Compound, Space group, System, Method, Remark, Electron effective mass m* [m_0]
monoclinic SbAlCl₆, C2/m, -, vdW-DF-C09, doubtful, 2.45
AgHgSI, Pmma, "+2.4% biaxial strain in the (001) plane, other dimensions held", LDA, -, 0.23
Pb3CdSSe3, Imm2, "+2% uniaxial strain along [100], other dimensions held", mTASK, -, 0.36
monoclinic C₆H₆S₆, P2₁/c, P = 1.5 GPa, r2SCAN+D3(BJ), -, 1.40
orthorhombic TiCu₂BaS₄, I222, -, PBEsol, -, 0.66
alpha-aluminum hydride, -, P = 20 GPa, vdW-DF-C09, -, 0.35
LaYIn2O6, P4/mmm, -, SCAN, -, 0.68
orthorhombic TlRb₂As, Amm2, -, PBEsol, doubtful: the gap is so narrow that the bands may be inverted, 0.38
tetragonal Cd₂SeTe, P-4m2, under uniaxial strain of +3% in the [100] direction, PBEsol, -, 0.04
trigonal Ga₃InP₄, P3m1, under biaxial strain of -2% in the (10-10) plane, rev-vdW-DF2, -, 0.17
triclinic C₃H₆N₈O₆, P-1, P = 2 GPa, PBEsol+D3(BJ), -, 5.65
trigonal Al₆Te₂Se₃S, P3m1, under biaxial strain of -2% in the (0001) plane, HSE06+D3, -, 0.48
AgCN, R3m, -, TASK, -, 0.62
orthorhombic Zr₄N₄BrClI₂, Ama2, -, r2SCAN+D3(BJ), -, 0.49
monoclinic VNbZnO₆, Cm, "+2% uniaxial deformation along [100], cell otherwise fixed", r2SCAN, doubtful, 2.45
orthorhombic SnBa₃Te₄, Pmm2, -, PBEsol, -, 0.43
rhombohedral C₃H₁₂InN, R3m, -, SCAN+rVV10, doubtful: it relaxed to a cell whose proportions differ from the given one's by over 8%, 2.97
rhombohedral CuLi₃Cl₆, R3, -, HSE06, -, 2.04
monoclinic HgCdBeSe₃, Cm, -, r2SCAN, -, 0.11
monoclinic ZnCd₄Se₃STe, C2, "C2 ordering, 50% unlike pairs", PBEsol, doubtful: it relaxed to a cell whose proportions differ from the given one's by over 8%, 0.06
Cs2LiYI6, Fm-3m, "+2% uniaxial strain along [110], other dimensions held", r2SCAN, doubtful, 1.05
rhombohedral CdAs₂S₄, R-3m, -, HSE06+D3, -, 0.24
rhombohedral Sb₄SSe₃Te₂, R3m, -, HSE06+D3, -, 0.18
gamma-TeO2, P212121, -, TM, -, 0.74
cubic NiLuLiGe, F-43m, -, r2SCAN, -, 0.52
monoclinic Hg₄ZnMgS₂Se₄, Cm, -, r2SCAN, -, 0.06
C6H6In2F2O4, P-1, -, rVV10, -, 0.98
Pb2LaTaO6, R-3, -, r2SCAN, -, 0.47
rhombohedral Sn₂RbCsO₃, R-3m, -, MS2, -, 0.32
rhombohedral PbInAlMgO₆, R3, -, MVS, -, 0.29
InAlPAs, P3m1, +1.5% uniaxial strain along [1-100], MGGAC, -, 0.41
rhombohedral Ga₂Mg₃O₆, R3m, -, r2SCAN, -, 0.31